{"formula": "sapphire (aluminium oxide)", "case": "vacancy on the O sublattice paired with a C-for-O substitution, net spin 0 μB at charge +2 and 1 μB at charge +1, in a metastable form at charge +2", "xc": "DFT-r2SCAN", "ΔQ (+2/+1) [amu^½ Å]": 3.82, "peak atomic displacement for the +2/+1 charge-state pair [Å]": 0.63}
{"formula": "beta-Si3N4", "sg": "P63/m", "case": "interstitial Ta, net spin 1 μB at charge 0 and 0 μB at charge -1, in a metastable form at charge -1", "xc": "DFT-r2SCAN", "remark": "one charge is never the lowest (negative U)", "ΔQ (0/-1) [amu^½ Å]": 0.75, "peak atomic displacement for the 0/-1 charge-state pair [Å]": 0.05}
{"formula": "hexagonal lanthanum(III) oxide", "case": "C-for-O substitution, net spin 0 μB at charge +4 and 1 μB at charge +3, in a metastable form at charge +3", "xc": "DD-r2SCAN", "remark": "it has rearranged away from the named sites; one charge is never the lowest (negative U)", "ΔQ (+4/+3) [amu^½ Å]": 3.39, "peak atomic displacement for the +4/+3 charge-state pair [Å]": 0.14}
{"formula": "monoclinic hafnium dioxide", "case": "vacancy on the O sublattice paired with a W-for-Hf substitution, on the O site with 4 Hf neighbours at a mean 2.20 Å, net spin 2 μB at charge 0 and 3 μB at charge -1, in a metastable form at charge -1", "xc": "DFT-HSE06", "ΔQ (0/-1) [amu^½ Å]": 2.59, "peak atomic displacement for the 0/-1 charge-state pair [Å]": 0.15}
{"formula": "diamond cubic Si", "sg": "Fd-3m", "case": "Bi on Si's site next to interstitial Si, net spin 1 μB at charge +2 and 0 μB at charge +1, in a metastable form at charge +2", "xc": "HISS", "remark": "one charge is never the lowest (negative U); the pair isn't bound at some charges", "ΔQ (+2/+1) [amu^½ Å]": 4.01, "peak atomic displacement for the +2/+1 charge-state pair [Å]": 0.63}
{"formula": "zinc-blende GaAs", "sg": "F-43m", "case": "O on As's site next to a vacancy of Ga, net spin 1 μB at charge -1 and 0 μB at charge -2", "xc": "HISS", "ΔQ (-1/-2) [amu^½ Å]": 3.99, "peak atomic displacement for the -1/-2 charge-state pair [Å]": 0.32}
{"formula": "α-quartz SiO2", "sg": "P3221", "case": "C on Si's site next to interstitial F, net spin 0 μB at charge +1 and 1 μB at charge 0", "xc": "HISS", "remark": "the same atoms are lower as another defect; it has rearranged away from the named sites", "ΔQ (+1/0) [amu^½ Å]": 11.75, "peak atomic displacement for the +1/0 charge-state pair [Å]": 1.52}
{"formula": "gallium(III) nitride (GaN)", "case": "vacancy on the Ga sublattice paired with an O-for-N substitution, net spin 1 μB at charge -1 and 0 μB at charge -2", "xc": "DFT-HSE06", "ΔQ (-1/-2) [amu^½ Å]": 1.70, "peak atomic displacement for the -1/-2 charge-state pair [Å]": 0.10}
{"formula": "BN", "sg": "F-43m", "case": "vacancy of N, net spin 0 μB at charge +1 and 1 μB at charge 0", "xc": "DFT-HSE06", "ΔQ (+1/0) [amu^½ Å]": 1.11, "peak atomic displacement for the +1/0 charge-state pair [Å]": 0.13}
{"formula": "wurtzite AlN", "sg": "P63mc", "case": "Li on Al's site, net spin 1 μB at charge -1 and 0 μB at charge -2", "xc": "DD-r2SCAN", "ΔQ (-1/-2) [amu^½ Å]": 1.20, "peak atomic displacement for the -1/-2 charge-state pair [Å]": 0.26}
{"formula": "monoclinic gallia", "case": "H in an interstitial position paired with a N-for-O substitution, on the O site with 3 Ga neighbours at a mean 1.87 Å, net spin 1 μB at charge +1 and 0 μB at charge 0, in a metastable form at charge 0", "xc": "DD-r2SCAN", "remark": "one charge is never the lowest (negative U)", "ΔQ (+1/0) [amu^½ Å]": 2.01, "peak atomic displacement for the +1/0 charge-state pair [Å]": 0.18}
{"formula": "InGaZnO4", "sg": "P2/m", "case": "Mg on Zn's site next to a vacancy of In, with its cations ordered, on the In site with 6 O neighbours at a mean 2.19 Å, net spin 2 μB at charge -1 and 1 μB at charge -2", "xc": "DFT-r2SCAN", "remark": "the same atoms are lower as another defect", "ΔQ (-1/-2) [amu^½ Å]": 2.08, "peak atomic displacement for the -1/-2 charge-state pair [Å]": 0.11}
{"formula": "4H-silicon carbide", "sg": "P6₃mc, #186", "case": "Ti-for-Si substitution paired with a Mg-for-Si substitution, on the hexagonal site of Si and the quasi-cubic site of Si, net spin 3 μB at charge +1 and 2 μB at charge 0", "xc": "DFT-r2SCAN", "remark": "the spin is unsure; the pair isn't bound at some charges; one charge would lose its carrier to a band", "ΔQ (+1/0) [amu^½ Å]": 0.62, "peak atomic displacement for the +1/0 charge-state pair [Å]": 0.05}
{"formula": "carbon (C)", "sg": "Fd3̄m, #227", "case": "substitutional Pt, net spin 2 μB at charge 0 and 3 μB at charge -1, in a metastable form at charge 0", "xc": "DFT-HSE06", "ΔQ (0/-1) [amu^½ Å]": 1.15, "peak atomic displacement for the 0/-1 charge-state pair [Å]": 0.10}
{"formula": "m-zirconium oxide", "case": "As-for-O substitution, on the O site with 4 Zr neighbours at a mean 2.21 Å, net spin 0 μB at charge +3 and 1 μB at charge +2, in a metastable form at charge +2", "xc": "DFT-HSE06", "remark": "it has rearranged away from the named sites; one charge is never the lowest (negative U)", "ΔQ (+3/+2) [amu^½ Å]": 1.80, "peak atomic displacement for the +3/+2 charge-state pair [Å]": 0.13}